First-principles data

## a single Cu adatom at an A step (with a square microfacet) of Cu(111)
transition-state theory on r2SCAN+rVV10 results
remark: this method missed its lab check on barriers
single-path rate of adatom descent at the step via the hopping mechanism at 25 °C: 36 s⁻¹
single-path rate of adatom descent at the step via the hopping mechanism at 100 °C: 5300 s⁻¹
single-path rate of adatom descent at the step via the hopping mechanism at 250 °C: 1.6e+06 s⁻¹
single-path rate of adatom descent at the step via the hopping mechanism at 400 °C: 3.7e+07 s⁻¹

## a single Ir adatom at an A step (with a square microfacet), with Sn in every second site of its edge, of Ir(111)
transition-state theory on PBEsol with r2SCAN+rVV10's prefactor results
remark: the same calculation in r2SCAN+rVV10 missed its lab check on barriers; the adatom is metastable, as it's lower once it enters or rearranges the surface; the added element's arrangement is assumed
single-path rate of adatom descent at the step via the hopping mechanism at 25 °C: 1e-05 s⁻¹
single-path rate of adatom descent at the step via the hopping mechanism at 100 °C: 0.033 s⁻¹
single-path rate of adatom descent at the step via the hopping mechanism at 250 °C: 330 s⁻¹
single-path rate of adatom descent at the step via the hopping mechanism at 400 °C: 55000 s⁻¹

## single Mo adatom at a close-packed step on Mo(110) with Ta in every other edge site
transition-state theory on PBEsol with r2SCAN+rVV10's prefactor results
remark: the same calculation in r2SCAN+rVV10 missed its lab check on barriers; the added element's arrangement is assumed
single-path rate of adatom descent at the step via the hopping mechanism at 25 °C: 6.5e-25 s⁻¹
single-path rate of adatom descent at the step via the hopping mechanism at 100 °C: 1.6e-17 s⁻¹
single-path rate of adatom descent at the step via the hopping mechanism at 250 °C: 4.3e-09 s⁻¹
single-path rate of adatom descent at the step via the hopping mechanism at 400 °C: 0.00020 s⁻¹

## lone Ir adatom on stepped Ru(0001) at the B step (triangular microfacet)
transition-state theory on PBEsol results
remark: the same calculation in r2SCAN+rVV10 missed its lab check on barriers
single-path rate of adatom descent at the step via the hopping mechanism at 25 °C: 17000 s⁻¹
single-path rate of adatom descent at the step via the hopping mechanism at 100 °C: 700000 s⁻¹
single-path rate of adatom descent at the step via the hopping mechanism at 250 °C: 4.9e+07 s⁻¹
single-path rate of adatom descent at the step via the hopping mechanism at 400 °C: 5.1e+08 s⁻¹

## single Rh adatom at an A-type step on Rh(111) with Co in every other edge site
transition-state theory on PBEsol results
remark: the same calculation in r2SCAN+rVV10 missed its lab check on barriers; the added element's arrangement is assumed
single-path rate of adatom descent at the step via the hopping mechanism at 25 °C: 24 s⁻¹
single-path rate of adatom descent at the step via the hopping mechanism at 100 °C: 3700 s⁻¹
single-path rate of adatom descent at the step via the hopping mechanism at 250 °C: 1.1e+06 s⁻¹
single-path rate of adatom descent at the step via the hopping mechanism at 400 °C: 2.8e+07 s⁻¹

## a single W adatom at an A step (with a square microfacet) of Pt(111)
transition-state theory on RPBE with PBEsol's prefactor results
remark: the same calculation in r2SCAN+rVV10 missed its lab check on barriers; the adatom is metastable, as it's lower once it enters or rearranges the surface
single-path rate of adatom descent at the step via the hopping mechanism at 25 °C: 7.5e-10 s⁻¹
single-path rate of adatom descent at the step via the hopping mechanism at 100 °C: 1.7e-05 s⁻¹
single-path rate of adatom descent at the step via the hopping mechanism at 250 °C: 1.6 s⁻¹
single-path rate of adatom descent at the step via the hopping mechanism at 400 °C: 950 s⁻¹